First-principles data

CsNaHgSe2 (space group I-4m2) by PBEsol+D3(BJ) => directionally averaged hole effective mass (harmonic mean) 0.196 m_e
zinc-blende BeS (space group F-43m), +2% biaxial strain in the (110) plane by G0W0+BSE => n(589 nm) with excitonic effects 2.454